Formula & Case & Method & Remark & Solution energy (taking up rutile GeO2 and giving off monoclinic ZrO2) [eV per Ge] & Change on doping in the vacuum-level step (face near the dopants minus far face) [eV] \\
\hline
m-ZrO$_2$ ($\bar{1}$11) slab in vacuum (P21/c, 6 cation layers) & bare, doped with 1 Ge for Zr per 44 Å² cell, dopants in the outermost cation layer & LDA on r2SCAN+rVV10 geometries & not checked against measurements & 0.573 & -0.11 \\